DFT results

Task: estimate the GGA-PBEsol result for LiSr$_{3}$ (Pm-3m).
Answer: crystal density 2.480 g/cm3, ⟨d$_{NN}$⟩ 3.997 Å, average bond length from Sr to its 12 closest atoms 3.997 Å and average bond length from Li to its 12 closest atoms 3.997 Å